Computed values

## Er4Ra3O9 (R-3)
DFT (r2SCAN) results
D_calc: 9.11 g cm⁻³
E_hull (compound itself excluded from the hull): -40 meV atom⁻¹

## RuCoP (Pnma)
r2SCAN+rVV10 results
E_hull (compound itself excluded from the hull): -45 meV atom⁻¹
DOS at the Fermi level: 0.52 per eV per atom

## Mn3Al (I4/mmm)
DFT (r2SCAN) results
largest atom-resolved magnetic moment: 3.61 μ_B
magnetization: 0.44 T
magnitude of the spin polarisation P at the Fermi energy: 79 %
min(E_non-FM) − E_FM: -146.1 meV per magnetic atom

## ZrK2SiO5 (P6_3/mmc)
G0W0 with the Bethe-Salpeter equation (from r2SCAN) results
calculated optical gap E_opt from G_0W_0 plus the Bethe-Salpeter equation: 5.09 eV
lowest zero-momentum exciton energy E_X (G0W0/BSE): 5.09 eV
calculated exciton binding energy included in the optical gap: 0.93 eV